First-principles data

| Compound | Space group | System | Theory | Average relaxation-induced bond strain with respect to the ideal as-cut geometry [%] | Maximum internuclear distance across the wire [angstrom] |
|---|---|---|---|---|---|
| Al<sub>3</sub>Pt<sub>2</sub> | P-3m1 | free-standing wire, 0.62 nm across and running along [0001],, modeled as a periodic Al<sub>6</sub>Pt<sub>4</sub> cell of 10 atoms | r2SCAN | -1.3 | 4.8 |